Simulation summary

When CuNb<sub>2</sub>Zn (P4/mmm) is calculated with r²SCAN, the Im ε<sub>inter</sub> at ħω = 3 eV is 19 and the Im ε<sub>inter</sub> at ħω = 5 eV is 6.5. We ran r²SCAN+rVV10 on FNTi (Pmmn) and found that its shear modulus is 59.2 GPa, its elastic modulus (E) is 144 GPa, its Poisson coefficient is 0.22, its mass per unit volume is 3.94 g/cc, its hydrostatic bulk modulus is 52.4 GPa and its universal elastic anisotropy index is 6.1. We ran r²SCAN on CGd<sub>2</sub>I (P6<sub>3</sub>/mmc) and found that its electronic DOS at the Fermi energy is 0.26 per eV per atom. When CuHfY (Cmcm) is calculated with r²SCAN, the E<sub>form</sub> is -0.10 eV atom⁻¹. When BGeLaO<sub>5</sub> stillwellite (P3<sub>1</sub>) is calculated with r²SCAN, the computed direct band gap is 4.88 eV. When Br<sub>2</sub>I<sub>4</sub>PuTl<sub>2</sub> (C2/m) is calculated with r²SCAN+rVV10 shifted to the HSE06 gap, the zero-frequency electronic refractive index is 2.29, the high-frequency dielectric constant ε<sub>∞</sub> is 5.24, the index of refraction at 589 nm is 2.38, the optical anisotropy Δn in the long-wavelength limit is 0.056, the 589 nm birefringence is 0.284 and the threshold energy for direct absorption of 1 per micrometer is 1.70 eV. We ran r²SCAN on Ti6CP2 (C2/m) and found that its average net Bader charge per Ti atom is 1.02 e, its average net Bader charge per C atom is -2.09 e and its average net Bader charge per P atom is -2.02 e. We ran r²SCAN on Ca<sub>3</sub>Ga<sub>2</sub>N<sub>4</sub> (C2/m) and found that its energy offset between the first and second valence bands is 0.33 eV. We ran r²SCAN on AsCuPd<sub>14</sub> (Amm2) and found that its plasma energy is 3.12 eV, its RMS Fermi velocity is 2.16 ×10⁵ m/s, its resistivity–mean free path product (ρλ) is 12.5 ×10⁻¹⁶ Ω m², its smallest principal plasma frequency is 2.68 eV, its largest principal plasma frequency is 3.34 eV and its resistivity–mean free path product along the best axis is 11.1 ×10⁻¹⁶ Ω m². When LiDyTe2 (P-3m1) is calculated with r²SCAN+rVV10, the Dy 5d PDOS per atom integrated over occupied states is 1.9, the Te 5s PDOS per atom integrated over occupied states is 1.7, the VBM-referenced center of mass of the occupied Te 5s partial DOS is -10.50 eV, the Te 5p PDOS per atom integrated over occupied states is 4.7 and the VBM-referenced center of mass of the occupied Te 5p partial DOS is -2.08 eV. When F<sub>7</sub>La<sub>5</sub>O<sub>4</sub> (C2) is calculated with r²SCAN, the minimum La–O interatomic distance is 2.34 angstrom and the minimum La–F interatomic distance is 2.43 angstrom. We ran r²SCAN on Al<sub>2</sub>Ge<sub>4</sub>La<sub>3</sub> (C2/m) and found that its incompressibility is 71 GPa. We ran r²SCAN on MnV<sub>3</sub> (Cmcm) and found that its Fermi-level DOS projected onto V 3d orbitals (per eV per V atom) is 0.89 and its Fermi-level DOS projected onto Mn 3d orbitals (per eV per Mn atom) is 0.46. We ran r²SCAN on Sr2Rh5Zn5 (Pmmm) and found that its electronic DOS at the Fermi energy is 0.41 per eV per atom. When Ti4Mo2Au3C3 (C2/c) is calculated with r²SCAN, the electronic DOS at the Fermi energy is 0.46 per eV per atom. We ran r²SCAN + spin-orbit coupling on Rb3MgGe2Br9 (P-3m1) and found that its spin splitting ΔE<sub>VB</sub> is 0.00 meV, its VB spin-splitting coefficient α is 0.00 eV Å, its spin splitting Δ<sub>CB</sub> is 0.00 meV and its spin-splitting parameter α of the conduction band is 0.00 eV Å.